| Crystal | Symmetry | System | Theory | Result |
|---|---|---|---|---|
| Zr12C6AsP2Se3 | No. 189 | - | LDA | N(E) within ~0.4 eV of E_F 0.381 states/eV per atom |
| YPtSi | No. 62 | neutral Pt monovacancy, 24-atom simulation cell | r²SCAN | mean outward relaxation of the nearest neighbours around the defect 0.029 Å; maximum change in position of a host atom 0.282 Å |
| A15 Nb3Ir | - | Pb dopant on an Ir site, 1 out of 8 | r²SCAN | lattice parameter a 5.173 Å; doped-site bond distance d_avg, averaged over the 12 nearest neighbours 2.961 Å; lattice volume change on a per-atom basis 1.404 % |
| CaYRh2 | P4/mmm | - | r²SCAN | atomic volume 19.8 Å^3/atom |
| YGe2TaO8 | No. 82 | neutral Ta-on-Ge antisite defect (site 1 of 2), 24-atom simulation cell | r²SCAN | total spin moment m_s of the cell 0.998 μB; maximum spin magnetic moment on a single atom 0.351 μB |
| Zr3TiTa6Si8 | No. 1 | - | MACE-MPA-0 (machine-learned potential) | B_0 192 GPa |
| chalcopyrite ZnGeAs2 | I-42d | W substituting for Zn, 1 in 8 | r²SCAN | lattice parameter a 5.681 Å; lattice constant c 11.26 Å; doped-site bond distance d_avg, averaged over the 4 nearest neighbours 2.413 Å; lattice volume change on a per-atom basis 0.822 % |
| Cu3Au-type Ni3Sn | - | neutral Sn-on-Ni antisite defect, 32-atom simulation cell | PBEsol | N(E) within ~0.4 eV of E_F 0.550 states/eV per atom |
| Mg2Pt5Au | No. 55 | neutral Mg monovacancy, 32-atom simulation cell | r²SCAN | mean outward relaxation of the nearest neighbours around the defect -0.037 Å; maximum change in position of a host atom 0.097 Å |
| Be2SnSiP4(100) | No. 82 | thickness t = 7.8 Å | PET-OMat-S+D3(BJ) (machine-learned potential) | surface energy γ 1.38 J/m² |
| Ba2V3O9 | No. 4 | P dopant on an O site (site 9 of 9), 1 out of 18 | r²SCAN | lattice parameter a 8.567 Å; lattice parameter b 6.083 Å; lattice constant c 9.497 Å; doped-site bond distance d_avg, averaged over the 2 nearest neighbours 2.269 Å; lattice volume change on a per-atom basis 6.902 % |
| Mg3YCu8 | No. 1 | neutral Mg-on-Cu antisite defect (site 1 of 4), 36-atom simulation cell | optB88-vdW | N(E) within ~0.4 eV of E_F 0.442 states/eV per atom |